r²SCAN+DMFT at 600 K with no U on the anions and a fixed double counting, paramagnetic, from the conductivity under 0.5 eV predicts that La2Mn2Si2N (No. 12) has a DMFT plasma energy from the partial conductivity sum rule with a cutoff of 0.5 eV of 3.01 eV.
HSE06 with spin-orbit coupling where it matters, at 300 K gives Cu2ZnGeTeS3 (No. 1) (carriers: electrons) a density of states effective mass for electrons m_de with the HSE06 hybrid functional of 0.33 m0.
DFT (r2SCAN) predicts that a (001)-oriented surface of SrMgPt (No. 62) has a work function Φ of 2.48 eV.
DFT (r2SCAN) gives SrIn2As2 (No. 166) an atomic volume of 28.6 A^3/atom.
r²SCAN+rVV10, from the Fermi surface predicts that MgIr2 (No. 63) has a direction-averaged plasma frequency of 3.75 eV.
Boltzmann equation in r²SCAN gives Sc2HfN3 (No. 71) (temperature: 300) a r2SCAN Boltzmann-equation mean phonon linewidth relative to frequency at room temperature of 0.64 % and a wave-like tunneling fraction of the lattice thermal conductivity at room temperature from the Boltzmann transport equation with r2SCAN of 0.70 %.
DFT (r2SCAN) gives Li3ZnAl2 (No. 141) (spin-orbit: if heavy) an ω_log (r2SCAN, with any SOC correction) of 24.8 meV and an electron–phonon coupling constant times mean square phonon energy (r2SCAN, including any spin–orbit correction) of 246 meV².
DFT (r2SCAN) gives Zr3Rh (I-42m) (no spin) a crystallographic density D_x of 7.59 g/cc, an E_coh per atom of 6.07 eV atom⁻¹ and a total density of states (TDOS) at E_F of 1.22 per eV per atom. In the lab, Zr3Rh (amorphous) shows a density of 7.53 g/cm³ (melt-spun metallic glass, nominal composition).
r²SCAN+U, with HSE06's ε∞ predicts that Ba2Co2AlF11 (No. 145) has a highest zone-centre vibrational frequency including the LO shift of 710 1/cm.
hybrid DFT (HSE06) gives PbHg2O4 (No. 12) an atomic volume of 15.7 A^3/atom.
vdW-DF-cx predicts that HfWSi (No. 62) has an atomic volume of 16.3 A^3/atom.
DFT (r2SCAN) gives a (221)-oriented surface of A15 Nb3Sn a work function Φ of 3.92 eV.
r²SCANh gives CuHg2AlSe4 (No. 82) a formation energy from the elements of -0.55 eV atom⁻¹.
DFT (r2SCAN) gives Sc3AgO (No. 140) a magnetic moment per atom of 0.00 μB per atom.
DFT (r2SCAN) predicts that a (210)-oriented surface of TaNiB2 (No. 62) (no spin) has a work function Φ of 4.69 eV.
DFT (r2SCAN) predicts that Ba3Tm4O9 (No. 146) (remark: 4f levels left out) has a calculated direct band gap of 4.23 eV.